Computed values

| compound | space group | system | method | remark | result |
|---|---|---|---|---|---|
| monoclinic hafnia | P21/c | defect pair of substitutional titanium on the hafnium site and substitutional sulfur on the oxygen site, charge -1, spin 1/2, on the O site with 3 Hf at a mean 2.08 Å, about C1 symmetry, nucleus: O with 3 Hf at 2.04 to 2.12 Å, 2.97 Å from the atom with the most spin | PBEsol on HSE06 geometries | - | isotropic ¹⁷O hyperfine coupling a -8.95 MHz; axial ¹⁷O hyperfine coupling b (A∥ = a + 2b) -1.60 MHz; quadrupole coupling eQVzz/h of ¹⁷O 2.29 MHz; net spin on the atom (in its Voronoi cell) 0.015 electrons |
| monoclinic zirconium dioxide | - | defect pair of a vacancy on the oxygen sublattice and substitutional gallium on the zirconium site, charge -2, spin 1/2, on the O site with 3 Zr at a mean 2.09 Å, about C1 symmetry, nucleus: O with 4 Zr at 2.14 to 2.28 Å, 2.21 Å from the atom with the most spin | r2SCAN on HSE06 geometries | in a test radical the isotropic part was over 25% off the all-electron value | isotropic ¹⁷O hyperfine coupling a -4.53 MHz; axial ¹⁷O hyperfine coupling b (A∥ = a + 2b) -5.82 MHz |
| α-aluminum oxide | - | substitutional rhenium on the aluminum site, charge +2, spin 1, about C1 symmetry, nucleus: O with 1 Re at 1.88 Å and 3 Al at 1.89 to 2.12 Å, 1.88 Å from the atom with the most spin | r2SCAN on HSE06 geometries | in a test radical the isotropic part was over 25% off the all-electron value | isotropic ¹⁷O hyperfine coupling a -4.86 MHz; axial ¹⁷O hyperfine coupling b (A∥ = a + 2b) -5.91 MHz |